| compound | system | functional | remark | result |
|---|---|---|---|---|
| an O vacancy with 2 N in place of 2 O beside it near the interface of amorphous SiO2 on amorphous InGaZnO4 | 1.3 Å into the amorphous InGaZnO4 from interface 1 | HISS | one site in one model; a lower structure may be missing; the defect moves or rebonds away from this site; an unsure charge correction; not checked against measurements | passivation energy relative to N2 and O2 molecular reservoirs (negative = exothermic), EF at midgap of amorphous InGaZnO4 7.57 eV |
| O vacancy with 2 N in place of 2 O beside it near the interface of amorphous Al2O3 on monolayer MoS2 | distance from interface 1 into the amorphous Al2O3: 1.5 Å | HISS | one site in one model; includes a wider rearrangement of the stack; a lower structure may be missing; not checked against measurements | passivation reaction energy (negative if exothermic) exchanging atoms with N2 molecules and O2 molecules (Fermi level at mid-gap of monolayer MoS2) 9.78 eV |